Simulation summary

SiCl4/graphene (freestanding), coverage 0.77 per nm², intact; r2SCAN+rVV10; shortest nonbonded Cl···C distance between adsorbate Cl and surface C 3.49 Å; largest Δd(Si-Cl) on adsorption 0.001 Å